{"formula": "a-SiO₂ with a surface OH coverage of 4.1 per nm²", "case": "(benzene)(1,3-cyclohexadiene)ruthenium adsorbed on a full inhibitor layer of bis(dimethylamino)dimethylsilane (bound by SiMe2(NMe2)2 + H* → SiC4H12N* + C2H7N; 2.1 per nm²), less one molecule per cell,, A = 1.45 nm² per cell", "xc": "transition-state theory on r2SCAN+rVV10", "remark": "not checked against measurements; one patch of a glass that a learned potential made; the reference layer relaxed to a lower form; the slab has a lower form; with estimated vibrations", "Arrhenius E_a for molecular desorption at 250 °C [eV]": 0.68, "log10(ν_des / s⁻¹) for desorption of the intact molecule at 250 °C": 17.9, "base-10 logarithm of the rate constant for desorption of the intact molecule in s⁻¹ at 150 °C": 9.8, "base-10 logarithm of the rate constant for desorption of the intact molecule in s⁻¹ at 250 °C": 11.4, "base-10 logarithm of the rate constant for desorption of the intact molecule in s⁻¹ at 350 °C": 12.4}
{"formula": "monolayer MoS2, with one top S in 16 missing", "case": "etch step HBr(g) → Br (on 1 Mo) + H (on 2 Mo) (HBr splitting its H-Br bond, starting over Mo and S), 1.40 nm² cell", "xc": "r2SCAN+rVV10", "Br-H separation at the saddle point (bond broken in the reaction) [Å]": 1.93, "minimum possible magnitude of the TS imaginary frequency [cm^-1]": 737}
{"formula": "the aqueous oxidation of the Ge-Sn bond of Ge(OH)3-SnH3 (a cluster model of GeSn) by H2O2", "case": "3 further explicit waters, etchant at 1 mol/L, multistep oxidation", "xc": "ωB97M-V/C-PCM//B3LYP-D4", "remark": "this method missed its lab check; probably too high, as this functional overestimates saddles with a long O-O bond", "overall free-energy barrier ΔG‡ (25 °C, largest climb from the reactants or any earlier minimum) [kJ/mol]": 115.0, "lg(k/s⁻¹) per bond from Eyring theory at 25 °C and c(etchant) = 1 mol/L": -7.4}
{"formula": "amorphous In-Ga-Zn oxide (In:Ga:Zn = 1:3:6)", "case": "Ga atom (bonded to 5 O at 1.82 to 2.09 Å), defect-free, quenched sample 2", "xc": "HSE06 on r2SCAN geometries", "remark": "such values missed their lab check; a learned potential made the glass", "NQCC C_Q for Ga-71 [MHz]": -23.5}
{"formula": "HCOOH on a clean germanium (100) surface, p(2×2) reconstruction with asymmetric (buckled) dimers", "case": "adsorbed as the whole molecule, 0.78 per square nanometre", "xc": "r2SCAN+rVV10", "Bader charge on the adsorbate (net, positive for electron loss) [e]": -0.03, "vacuum level shift ΔE_vac due to adsorption [eV]": -0.05}
{"formula": "rutile SnO2", "sg": "P42/mnm", "case": "Ga on Sn's site, in its lowest form at each charge", "xc": "HSEsol", "remark": "not checked against measurements", "(1-/0) defect level above the top of the valence band [eV]": 0.60, "pressure coefficient of the energy separation from the VBM up to the (0/-1) level [meV/GPa]": -4, "pressure coefficient of the (0/-1) transition level relative to the conduction band, as depth below the CBM [meV/GPa]": 58}
{"formula": "amorphous Al₂O₃ surface at a coverage of 7.2 OH per nm²", "case": "C atom (bonded to H and 2 O) of intact adsorbed HCOOH, 0.90 nm⁻² coverage", "xc": "r2SCAN on r2SCAN+rVV10 geometries", "remark": "one small patch, and a learned potential made the glass; the surface is metastable, as it has a lower form; at best metastable, as a reacted form is lower; less sure, as electrons probably drifted into a level that the hole pulls down", "QTAIM charge of C in the presence of the core hole, including the hole's charge [e]": 0.53, "adsorbate Bader electron gain in the core-hole state (overstates charge transfer)": 0.42}
{"formula": "clean RuAl(110)", "case": "intact adsorbed CF2, 1.00 nm⁻² coverage", "xc": "r2SCAN on r2SCAN+rVV10 geometries", "remark": "at best metastable, as a reacted form is lower", "work function (WF) of the surface with the adsorbed species [eV]": 5.10}
{"formula": "third transition state in the aqueous cleavage of the Si-Si bond of Si(SiH3)2(OH)-SiH3 (a cluster model of silicon) by F⁻", "case": "6 further explicit waters, etchant at 1 mol/L, associative path; at this point: H transfer", "xc": "B3LYP-D4/C-PCM", "Si–Si_LG distance (LG: leaving group) [Å]": 4.103, "imaginary frequency (absolute value) [cm^-1]": 475}
{"formula": "atomic N on the Mo(111) surface", "case": "1.9 N atoms/nm², most stable site", "xc": "rev-vdW-DF2", "lowest of the three vibrational frequencies of N (host atoms fixed) [cm^-1]": 344, "N local vibrational mode (LVM) frequency, middle of three, host frozen [cm^-1]": 445, "frequency ν of the stiffest of the three localized N modes with the host held fixed [cm^-1]": 487}
{"formula": "hydroxylated m-HfO₂(001), OH_br density = 7.6 nm⁻² (br = bridging)", "case": "reaction O-H* + AlMe2Cl → O-AlMeCl* + CH4 (first ligand exchange), A = 1.06 nm² per surface cell", "xc": "RPBE//r2SCAN+rVV10", "remark": "not checked against measurements", "adsorption energy prior to reaction, negative for binding [eV]": -0.72, "reaction energy from separated reactants to separated products [eV]": -2.69, "reaction energy from separated reactants to adsorbed products, before desorption [eV]": -2.49, "E_des of the gaseous product [eV]": -0.21}
{"formula": "a free-standing (100) film of 3 cation layers cut from monoclinic (P21/c) ZrO2", "case": "bare", "xc": "LDA on r2SCAN+rVV10 geometries", "remark": "not checked against measurements", "surface energy σ (mean of both faces) [J m-2]": 2.22, "relative energy ΔE referenced to monoclinic P21/c bulk [meV per cation]": 1278.3, "magnitude of the vacuum-level step across the film [eV]": 1.09}
{"formula": "PdAl", "sg": "P213", "case": "Al vacancy", "xc": "r2SCAN meta-GGA", "remark": "this method missed its lab check on diffusion in compounds", "diffusion barrier [eV]": 1.02, "diffusion activation energy Q, E_f + E_m, stoichiometric composition at 300 °C [eV]": 2.81}
{"formula": "low-density amorphous InGaZnO₄ (4.75 g/cm³)", "case": "Ga atom (neighbours O at 1.88, 1.92, 2.00 and 2.01 Å; H at 1.68 Å; nearest metal Zn at 2.77 Å; 1.68 Å from the defect) at interstitial H (charge -1; as H on metal; nearest metals Ga at 1.7 Å, Zn at 1.8 Å, Ga at 3.1 Å, In at 3.4 Å and In at 3.5 Å)", "xc": "HSE06 ΔSCF on r2SCAN geometries", "remark": "not checked against measurements; a learned potential made the glass; usually not the lowest form at this charge; without the cell's charged background, about 0.2 eV higher per unit of positive charge", "Ga 2p core-level binding energy shift relative to the Ga average in the defect-free film [eV]": -0.36}
{"formula": "a parallel bilayer of CdI2-type PbCl2 on InSe in AbbA AbC stacking", "case": "sites lettered from the bottom, anions in capitals, strained to a common lattice", "xc": "rev-vdW-DF2", "remark": "not checked against measurements", "potential step ΔV (upper minus lower vacuum) [mV]": 31.2}
{"formula": "one Zn atom on free-standing nanoporous graphene with a H-terminated one-ring pore (6 C atoms removed, 6 rim atoms each bonded to one H)", "xc": "RPBE on r2SCAN+rVV10 geometries", "remark": "the same calculation in r2SCAN+rVV10 missed its lab check", "binding energy at the global-minimum site with respect to the free atom, positive if bound [eV]": -0.11, "relative energy of the permeation transition state (reference: isolated atom) [eV]": 2.21, "ΔE_min (ref. adatom on pristine sheet) [eV]": 0.01, "energy at the top of the pass-through path measured from the adatom state on the pristine monolayer [eV]": 2.11}